According to DFT-HSE06, a (111) slab of Fe2TiSi (Fm-3m) (Fe-terminated, with Si beneath, from the bulk band edges) has an electron affinity χ of 2.20 eV.
At the r2SCAN with HSE06 band edges level, a Sn monovacancy in Ca2PtSnO6 (P21/c) shows an ε(3-/4-) − Ev of 1.75 eV and an Ec − ε(3-/4-) of 1.00 eV.